freestanding HfO2 membrane with (101) faces and 6 cation layers, derived from the tetragonal P42/nmc polymorph, indexed on a 3.6 × 3.6 × 5.2 Å cell, 1×2 cell, bare, doped with 2 La for Hf and 1 O vacancy per 89 Å² cell, dopants in the second cation layer
functional: r2SCAN on r2SCAN+rVV10 geometries
remark: not checked against measurements; the doped film is only metastable
La solution energy with hexagonal La2O3 as reactant and monoclinic HfO2 as product: -0.514 eV per La
change in vacuum-level offset upon doping (face nearer the dopants minus far face): -0.10 eV

freestanding ZrO2 membrane with (101) faces and 6 cation layers, derived from the tetragonal P42/nmc polymorph, indexed on a 3.6 × 3.6 × 5.2 Å cell, bare, doped with 1 La for Zr and 1 interstitial H per 45 Å² cell, dopants in the outermost cation layer
functional: r2SCAN+rVV10
remark: not checked against measurements
E_sol (from H2O and hexagonal La2O3, releasing m-ZrO2): -2.275 eV per La
change in vacuum-level offset upon doping (face nearer the dopants minus far face): -1.17 eV

freestanding (100)-oriented Hf0.5Zr0.5O2 thin film 6 cation layers thick, cut from the ferroelectric orthorhombic Pca2_1 phase, polar axis c, Hf and Zr in alternate planes, 1×2 cell, bare, doped with 2 La for Hf and 1 O vacancy per 51 Å² cell, dopants in the second cation layer at the face with the lower vacuum level before doping
functional: r2SCAN on r2SCAN+rVV10 geometries
remark: not checked against measurements
La solution energy with hexagonal La2O3 as reactant and monoclinic HfO2 as product: 0.745 eV per La
change with doping in E_vac(high) − E_vac(low), with high and low denoting the faces as ranked before doping: 0.88 eV